First-principles data

| formula | symmetry | method | result |
|---|---|---|---|
| Sr₈P₅H | I4̄ | HSE06 | calculated E_g (direct) 2.39 eV; calculated band gap in the presence of spin-orbit coupling 2.17 eV |
| Mg₂PdGa₈ | P4/mmm | r2SCAN | Mg-site V_zz 0.36 ×10²¹ V/m²; asymmetry parameter of the electric field gradient at Mg 0.00; abs(C_Q) for Mg 1.73 MHz; highest NQR transition frequency for Mg 0.518 MHz |
| Ta2O3(TeO3)2 | P21/c | r²SCAN + SOC | spin splitting ΔE_VB 0.00 meV; spin-splitting coefficient α_VB 0.00 eV Å; conduction-electron spin splitting 0.00 meV; conduction-band spin-splitting constant α 0.00 eV Å |
| Mn₃Ni₃As₂P | P6̄2m | r2SCAN | plasma frequency 2.61 eV; RMS Fermi velocity 3.10 ×10⁵ m/s; interconnect figure of merit ρλ 23.6 ×10⁻¹⁶ Ω m²; minimum plasma frequency 1.91 eV; largest principal plasma frequency 3.63 eV; ρλ product along the best axis 12.9 ×10⁻¹⁶ Ω m² |
| BaAu₂Ga | Pnma | r2SCAN | abs(C_Q) for Ga 25.1 MHz; highest NQR transition frequency for Ga 12.7 MHz |
| Rb₅LaO₄ | Pmmn | HSE06 | calculated bandgap energy 2.80 eV |
| Mg₃Au₂Zn₂P₄ | P3̄m1 | r2SCAN | absorption cross section per unit volume of a small sphere in water from 400 to 700 nm 7.2 μm²/μm³; absorption cross section per unit volume of a small sphere in water from 700 to 1350 nm 3.8 μm²/μm³ |
| EuCdSn | P6₃mc | r2SCAN | calculated bandgap energy 0.00 eV |